Simulation summary

In5NAs3Sb (R3m), (11-20) surface, 6.3 Å film by SG4 → E_vac − E_VBM 4.7 eV